Formula	Symmetry	Method	Result
tetragonal PtLa$_2$CaSr	P4/mmm, tetragonal	DFT-r2SCAN	Sr 4d contribution to N(E$_F$) in states per eV per Sr atom 0.77; Ca 3d contribution to N(E$_F$) in states per eV per Ca atom 0.36; La 5d contribution to N(E$_F$) in states per eV per La atom 1.39; La 4f contribution to N(E$_F$) in states per eV per La atom 0.11; Pt 5d contribution to N(E$_F$) in states per eV per Pt atom 0.097
monoclinic BiSc$_6$P$_2$Se$_3$	C2/m, monoclinic	DFT-r2SCAN	unscreened intraband plasma energy 2.77 eV; minimum Drude plasma frequency over polarization directions 2.00 eV; energy of the lowest plasmon mode 17.56 eV; α$_s$ (opaque sample) 59 %; light transmittance τ$_v$ of a 10 nm layer 47 %; spectral width of the indefinite-permittivity range 0.09 eV